Computed values

1. Li6TeO6 in R-3, +3.6% biaxial strain in the (0001) plane, other dimensions held: GGA-PBEsol electron effective mass 0.68 m_e
2. Pt3Ni3Sn2 in P-4m2, -2.4% uniaxial strain along [110], other dimensions held: GGA-PBEsol (remark: doubtful) density of states N(E) averaged over approximately E_F ± 0.2 eV 0.382 states/eV per atom
3. SC16 GaAs: PET-OMat-S+D3(BJ) (machine-learned potential) shear modulus (VRH average) 39.17 GPa, polycrystalline Young's modulus (Hill) 97.59 GPa, elastic stiffness coefficient c11 116.7 GPa, elastic stiffness coefficient c12 37.65 GPa, elastic stiffness coefficient c44 38.92 GPa, Poisson's ratio (Hill) 0.246; vs measured: GaAs (F-43m): Young's modulus = 119 GPa (single crystal), Poisson's ratio = 0.24; GaAs (zincblende, F-43m): shear modulus = 48.8 GPa (isotropic polycrystal average)
4. In2CdMnCl6 in R3: GGA-PBE magnetic moment per atom 0.5 μB per atom
5. Nb₂SnC MAX phase: AM05 calculated energy band gap 0.0 eV; vs measured: band gap = 0 eV (a metal, no gap)
6. SnGeSi in Pmm2, #25: RPBE density of states N(E) averaged over approximately E_F ± 0.4 eV 0.091 states/eV per atom
7. Cs₂SnBr₃I₃ in Fmm2, #42: PET-OMat-S (machine-learned potential) (remark: without LO-TO splitting) highest phonon wavenumber at q = 0 (without LO–TO splitting) 186 cm⁻¹
8. TiAs in P6₃/mmc, #194: LDA atomic volume 16 A^3/atom
9. NaLaTi₂S₆ in Amm2, #38: MACE-MPA-0 (machine-learned potential) (remark: without LO-TO splitting) highest phonon wavenumber at q = 0 (without LO–TO splitting) 371 cm⁻¹
10. TiSnSi₂O₈ in Pmmm, #47: MACE-MPA-0 (machine-learned potential) shear modulus (VRH average) 121.9 GPa, polycrystalline Young's modulus (Hill) 307.4 GPa, Poisson's ratio (Hill) 0.261, v_L (polycrystal) 8.755 km/s, polycrystalline transverse sound velocity 4.978 km/s, Debye temperature from elastic constants 768.1 K
11. Y₃Sc₂InN₆ in P3m1, #156: LDA calculated minimum direct band gap 0.950 eV
12. SnC in Fm3̄m, #225: GGA-PBEsol atomic volume 13 A^3/atom